Calculated properties

compound; case; method; remark; segregation energy relative to a substitutional site in bulk NiAl (negative = favorable segregation) [eV]
Zr on the Al sublattice at the Σ9 (221)[1-10] symmetric tilt GB of CsCl-ordered NiAl; substitutional at the most open Al site, one solute per 0.74 nm²; DFT-r2SCAN; not checked against measurements; -0.70